Computed values

- Au2AgPdIn2 (P-4m2, #115): PET-OMat-S (machine-learned potential) atomic volume 22 A^3/atom